DFT results

When Ba₃Pd₄SrTe₄ (C2, No. 5) is calculated with optB88-vdW (remark: doubtful: it includes the strain energy of another functional's geometry), the heat of formation is -1.3 eV/atom.